We ran r2SCAN+rVV10 on I4/mmm WSi2(101)/R-3m B6O(10-11) (remark: this method failed a lab check: work of separation) and found that its separation work is 3.15 J/m². We ran r2SCAN+rVV10 on P21/c ZnAs2(100) on I41/a BaWO4(001) and found that its separation work is 0.50 J/m², its shortest distance across the interface is 2.13 Å and its interfacial dipole is 1.13 eV. We ran r2SCAN+rVV10 on bilayer MnBi2Te4 and found that its k_n is 30.5 GPa/nm, its shear stiffness K_s is 14.8 GPa/nm and its interlayer distance between facing atomic planes is 3.071 Å. When I-42d ZnSnP2(100) grown on F-43m GaP(100), lattice match 2 is calculated with r2SCAN+rVV10 (remark: not checked against measurements), the VBO (ZnSnP2 − GaP) is 0.15 eV and the CBO (ZnSnP2 − GaP) is -0.34 eV. We ran r2SCAN+rVV10 with HSE06 band edges on ZrS3/In2Se3-oct bilayer (remark: this method failed a lab check: barrier for holes) and found that its VBO (In2Se3-oct − ZrS3) is -0.241 eV. We ran r2SCAN with HSE06 band edges on TaSi2 on Si(111), with segregated Sb (remark: this method failed its lab check) and found that its electron injection barrier is 0.36 eV and its hole injection barrier is 0.76 eV. We ran r2SCAN+rVV10 on P63/mmc InGaO3(11-20)/R3m BaTiO3(11-20) and found that its separation work is 1.43 J/m², its shortest distance across the interface is 1.89 Å and its interfacial dipole is -0.22 eV. We ran r2SCAN with hybrid band edges on amorphous Zr0.6Al0.4O1.1N0.47 on GaN (remark: a learned potential made the glass) and found that its valence band discontinuity (hole barrier) is 0.128 eV. We ran r2SCAN+rVV10 on Fm-3m GeTe(111)/P-3m1 Ac2O3(0001) and found that its separation work is 0.53 J/m², its shortest distance across the interface is 3.05 Å and its interfacial dipole is 0.51 eV. We ran r2SCAN+rVV10 on P6/mmm ScB2(10-11)/P-3m1 Ag2BaS2(0001) and found that its shortest distance across the interface is 2.04 Å and its interfacial dipole is 0.22 eV. When Fm-3m Pb(110) on I4/mmm Bi2O2Te(103) is calculated with r2SCAN+rVV10 (remark: this method failed a lab check: work of separation), the separation work is 0.60 J/m². We ran HSE on O as an interstitial at the interface of Sc3Si5(11-20) on Si(001) (1.12×10¹⁴ per cm²) (remark: another sort of site lies lower; this method puts another site lower; an idealized interface; the same calculation in r2SCAN failed its lab check) and found that its ΔE_seg (bulk Si → interface) is -1.45 eV, its ΔE_seg (Sc3Si5 bulk → interface) is -1.08 eV, its impurity energy in bulk Sc3Si5 relative to bulk silicon is -0.37 eV and its Schottky barrier height change for electrons relative to the clean interface is -0.02 eV. When monolayer GaSe on CuZn(110) is calculated with r2SCAN+rVV10, the work of adhesion W_adh for rigid separation is 0.339 J/m², the interface distance d is 3.169 Å, the contact work function is 4.833 eV and the change in E_vac after adding the 2D layer is -0.533 eV. We ran HSE06 with r2SCAN's spin-orbit shift on HfS2/WSe2 bilayer and found that its theoretical bandgap of WSe2 is 1.720 eV and its theoretical bandgap of HfS2 is 2.007 eV. We ran r2SCAN+rVV10 on R-3m Bi3Se4(0001)/P63/mmc MoSe2(0001) and found that its shortest distance across the interface is 3.54 Å and its interfacial dipole is 0.00 eV. We ran a dielectric-dependent hybrid + SOC on the LaGaO3/LaScO3 heterojunction, strained to BaTiO3 (001) (remark: this method failed a lab check: barrier for electrons) and found that its CBO (LaScO3 − LaGaO3) is 0.747 eV. We ran r2SCAN+rVV10 with HSE06 band edges on Na(110)/BeAl2O4(101) (olivine structure) and found that its electron injection barrier is 3.54 eV. When Pnma NiGe(001)/P6/mmm LaZn5(10-10) is calculated with r2SCAN+rVV10, the separation work is 2.63 J/m², the shortest distance across the interface is 2.35 Å and the work function difference (NiGe minus LaZn5) is 1.46 eV. We ran HSE on I-42d ZnSnP2(101) grown on I-42d MgSiAs2(101), lattice match 2 (remark: not checked against measurements) and found that its VBO (ZnSnP2 − MgSiAs2) is 0.15 eV and its CBO (ZnSnP2 − MgSiAs2) is 0.12 eV. We ran HSE06 + SOC on ZnSe/Hg0.375Zn0.5Cd0.125S on GaAs(001) and found that its CBO (Hg0.375Zn0.5Cd0.125S − ZnSe) is -0.899 eV, its VBO (ZnSe − Hg0.375Zn0.5Cd0.125S) is 0.354 eV, its theoretical bandgap of ZnSe is 2.318 eV and its theoretical bandgap of Hg0.375Zn0.5Cd0.125S is 1.774 eV. When C2/m Sb2AsS2(20-1) grown on Cmcm Sr2Ta2O7(010) is calculated with r2SCAN+rVV10 with HSE06 band edges, the VBO (Sb2AsS2 − Sr2Ta2O7) is 2.55 eV and the CBO (Sb2AsS2 − Sr2Ta2O7) is -1.20 eV. When I4/m Hf5Te4(100)/Pm-3m LaAlO3(110) is calculated with r2SCAN+rVV10, the shortest distance across the interface is 2.10 Å and the interfacial dipole is 0.85 eV. When the Zn0.1875Cd0.8125S/MgSe heterojunction, strained to InP (001) is calculated with HSE06 + SOC, the CBO (MgSe − Zn0.1875Cd0.8125S) is 1.127 eV, the VBO (Zn0.1875Cd0.8125S − MgSe) is 0.244 eV, the theoretical bandgap of Zn0.1875Cd0.8125S is 2.152 eV and the theoretical bandgap of MgSe is 3.524 eV. We ran r2SCAN with HSE06 band edges on crystalline TaWN2 on amorphous HfO2 with 7 O/nm² between them (remark: a learned potential made the glass; doubtful) and found that its hole injection barrier is 3.412 eV. We ran HSE on C54-TiSi2(010) contact on Si(001) with Ge_Si at the interface (incorporated dose: 1.35x10^14 at/cm2) (remark: an idealized interface; the same calculation in r2SCAN failed its lab check) and found that its Schottky barrier height change for electrons relative to the clean interface is 0.00 eV. When 3C-SiC(100) contacted by CrB is calculated with r2SCAN with HSE06 band edges (remark: this method failed its lab check), the electron injection barrier is 0.48 eV and the hole injection barrier is 1.75 eV. When Ag(111)/B2O3(01−11) (trigonal boria structure) is calculated with r2SCAN+rVV10 (remark: this method failed a lab check: a work of adhesion's change between two substrates), the ideal work of separation (W_sep) is 0.32 J/m², the work of adhesion (lesser of the work of separation and twice the metal surface energy) is 0.32 J/m² and the angle of contact is 138 degrees. When interstitial Cl at the C54-TiSi2(311)/Si(111) interface (incorporated dose: 1.3x10^14 at/cm2) is calculated with r²SCAN (remark: another sort of site lies lower; the contact is strongly strained; an idealized interface; this method failed its lab check), the ΔE_seg (bulk Si → interface) is -1.76 eV, the impurity segregation energy at the interface with respect to bulk TiSi2 (C54) is -3.16 eV and the ΔE_part (C54-TiSi2 − Si) is 1.41 eV. When a-ZrO2 with a Pb3Ba metal gate is calculated with r2SCAN with HSE06 band edges (remark: a learned potential made the glass; doubtful), the hole injection barrier is 4.273 eV. We ran r2SCAN with HSE06 band edges on V on amorphous HfO2 (remark: a learned potential made the glass; doubtful) and found that its hole injection barrier is 4.119 eV. When Rh(111) on Si3N4(0001) (α-silicon nitride structure) is calculated with r2SCAN+rVV10 (remark: this method failed its lab check), the ideal work of separation (W_sep) is 2.13 J/m², the work of adhesion (lesser of the work of separation and twice the metal surface energy) is 2.13 J/m² and the angle of contact is 102 degrees. When In0.75Ga0.25As0.3125P0.6875/InP on InP(001) is calculated with HSE06 + SOC, the CBO (InP − In0.75Ga0.25As0.3125P0.6875) is 0.099 eV, the VBO (In0.75Ga0.25As0.3125P0.6875 − InP) is 0.194 eV, the theoretical bandgap of In0.75Ga0.25As0.3125P0.6875 is 1.091 eV and the theoretical bandgap of InP is 1.384 eV.